First-principles data

hybrid DFT (HSE06) predicts that substitutional Bi on the Pt site in fluorite-type platinum dialuminide (1 in 16) has a DOS within ~0.4 eV of E_F of 0.310 states/eV per atom.
DFT (r2SCAN) predicts that AgAl₂CuTe₄ (100) (space group I-42m) (9.1 Å film) has an E_vac − E_CBM of 4.22 eV.
hybrid DFT (HSE06) gives substitutional As on the O site (site 5 of 5) in monoclinic yttrium oxide (space group C2/m) (1 in 18) a calculated largest energy gap near the Fermi level of 2.175 eV, a calculated E_gap (HOMO-LUMO) of 1.527 eV, a total spin moment per cell of 1 μB and a highest spin moment of any atom of 0.444 μB. Experimentally, undoped Y2O3 (cubic, Ia-3) has a band gap of 5.6 eV.
DFT (r2SCAN) predicts that half-Heusler CuMgSb (110) (space group F-43m) (6.5 Å film) has a DOS within ~0.2 eV of E_F of 0.269 states/eV per atom.
DFT (PBEsol) predicts that As₂NiY₂ (11-20) (space group P6₃/mmc) (4.0 Å film) has a γ_surf of 1.37 J m⁻².
DFT (r2SCAN) gives the (11-20) surface of CsPbBiCl6 (space group P312) (14.6 Å film) a γ_surf of 0.14 J m⁻².
DFT (PBEsol) gives Ni₈Sb (space group I4/mmm) a unit cell dimension a of 7.513 angstrom, a unit cell dimension c of 3.587 angstrom, a ρ_calc of 9.698 g/cm3, an average distance from each atom to its closest neighbor of 2.433 angstrom and a shortest interatomic distance d_min of 2.401 angstrom.
DFT (r2SCAN) gives the (100) facet of Na₃TaS₄ (sodium tetrathiotantalate) (space group I-42m) (6.2 Å film) a γ_surf of 0.22 J m⁻².
DFT-LDA gives substitutional Ta on the Y site in PdYZn₄ (space group F-43m) (1 in 4) (remark: doubtful: it includes the strain energy of another functional's geometry) a substitutional energy of 2.03 eV.
hybrid DFT (HSE06) predicts that substitutional Co on the Ni site in IrNi₂Zn₃Zr₃ (space group P-62m) (1 in 6) (remark: doubtful: it includes the strain energy of another functional's geometry) has a substitutional energy of 0.82 eV.
DFT (r2SCAN) gives a neutral Mg-on-Ag antisite defect (site 4 of 5) in Ag₇Ba₂Mg (space group P-4m2) (30-atom cell) a DOS within ~0.4 eV of E_F of 0.411 states/eV per atom.
DFT (r2SCAN) predicts that Ge₂NSc₂Ti₂ (100) (space group I4/mmm) (4.0 Å film) has an average distance from each atom to its closest neighbor of 2.292 angstrom, a height difference between the highest and lowest nuclei in the film of 2.271 angstrom and a shortest interatomic distance d_min of 2.029 angstrom.